Q: What does r2SCAN meta-GGA give for Ba9SnO10 [P21] (partner: Au(111))?
A: The work of adhesion Wad on Au(111) (r2SCAN) is 0.44 J/m^2, the wetting ratio with the gold (111) surface calculated using the r²SCAN meta-GGA is 0.26 and the interfacial energy with Au(111) (r2SCAN) is 0.68 J/m^2.

Q: What does r2SCAN meta-GGA give for Sn₃PtO₈ [P2/m] (partner: Au(111), face: (2 0 1))?
A: The work of adhesion Wad on Au(111) (r2SCAN) is 0.87 J/m^2, the wetting ratio with the gold (111) surface calculated using the r²SCAN meta-GGA is 0.50 and the interfacial energy with Au(111) (r2SCAN) is 1.51 J/m^2.